C10H10CuN2S8 (P-1, No. 2) was studied in DFT (r2SCAN) (remark: doubtful: it includes the strain energy of another functional's geometry), where its heat of formation equals -0.01 eV per atom. Within rev-vdW-DF2, Zn2Sn3CdO6 (Cmm2, No. 35) (in the unit cell of MgSn3Zn2O6) (remark: doubtful: the gap is so narrow that the bands may be crossed or inverted) is found to have a calculated bandgap of 0.12 eV. Within DFT (r2SCAN), thallium lead iodide (TlPbI3) (Cmcm, No. 63) (biaxially strained by +1.2% in the (001) plane) is found to have an electron band mass of 0.39 m₀. CaIrNi (Imma) was studied in optPBE-vdW, where its R at 589 nm equals 64.73 %, its index of refraction at 589 nm equals 2.240, its k at 589 nm equals 3.861, its index of refraction at 193 nm equals 1.337 and its k at 193 nm equals 1.810. Within DFT (r2SCAN), AgRb5As2 (R-3m, No. 166) is found to have a heat of formation of -0.44 eV per atom. AlMg (C2/m, No. 12) was studied in DFT-PBEsol, where its density of electronic states g(E) within roughly 0.2 eV on either side of the Fermi level equals 0.408 states/eV per atom. Cd3Be2SSe4 (Imm2, No. 44) was studied in DFT-PBEsol, where its shear sound speed (polycrystalline) equals 2.188 km s⁻¹ and its elastic Debye temperature θD equals 258.5 K. Within hybrid DFT (HSE06), SrGeF (R-3m) is found to have a density of 4.718 g/cc, a mean NN distance of 2.533 Å, an a-axis length of 4.087 Å, a c of 26.17 Å and an average distance from the Ge site to its first coordination shell of 2.565 Å.